Simulation summary

Within r2SCAN+D3(BJ)-ATM, SrPtSeO6 (P312) is found to have an average electron effective mass of 1.62 mₑ.
NaScSe2 (I-42d, tetragonal) was studied in PBEsol (remark: without LO-TO splitting), where its maximum zone-center phonon frequency (no LO-TO splitting) equals 289 cm^-1.
Within r2SCAN, As6Mg4NbV (Cm, monoclinic) is found to have a density ρ of 4.088 g/cm3, a mean nearest-neighbour (NN) spacing of 2.504 angstrom, an a-axis lattice constant of 7.684 angstrom, a length of lattice vector b of 13.53 angstrom, a c-axis lattice parameter of 5.397 angstrom and a β (conventional cell) of 90.14 deg.
Within LDA, chalcopyrite GeMgP2 (-1% biaxial strain in the (100) plane) is found to have a volume per atom of 21.3 Å³/atom.
Within PBEsol, ordered AuBr0.25Cl0.75 (Amm2, orthorhombic) is found to have an average electron effective mass of 0.22 mₑ.
CdSb2Sr2 (Cmc2_1, orthorhombic) (+1% uniaxial strain along [001], other dimensions held) was studied in r2SCAN, where its calculated band-gap energy equals 1.05 eV.
ClF2Rb (R-3m, rhombohedral) was studied in r2SCAN (remark: without LO-TO splitting), where its maximum zone-center phonon frequency (no LO-TO splitting) equals 457 cm^-1.
CdHgSeTe (R3m, rhombohedral) (+2% biaxial strain in the (0001) plane) was studied in PBEsol, where its volume per atom equals 32.1 Å³/atom.
D022 Pd3V (I4/mmm, tetragonal) (-1% biaxial strain in the (001) plane) was studied in PBEsol+DMFT, where its calculated band-gap energy equals 0.00 eV.
Within PBEsol, Al4Sc3Sn4Y (Cm, monoclinic) is found to have a formation energy from the elements of -0.48 eV per atom.
Within HSE06, InSr5 (R32, rhombohedral) (remark: doubtful: it includes the strain energy of another functional's geometry) is found to have a formation energy from the elements of -0.01 eV per atom.
Within r2SCAN, AlGa2InPSb3 (Cm, monoclinic) is found to have a formation energy from the elements of -0.26 eV per atom.
Within PET-OMAD-S (machine-learned potential), BiMg2SbSr (P3m1, trigonal) is found to have a single-crystal elastic constant C44 of 26.49 GPa, a Poisson's ratio νH in the Hill approximation of 0.239, a longitudinal sound speed in the polycrystalline material of 3.597 km/s, a S-wave velocity of the polycrystalline material of 2.107 km/s and a Debye temperature ΘD from the average sound velocity of 222.8 K.
Within HSE06, Al3AsGaSb3 (P3m1, trigonal) is found to have a calculated minimum direct band gap of 0.272 eV.
Au2Pt (Immm, orthorhombic) was studied in HSE06, where its volume per atom equals 16.7 Å³/atom.
Within PBEsol0+SOC, Cd4Mg2SSeTe4 (C2, monoclinic) is found to have a volume per atom of 27.3 Å³/atom.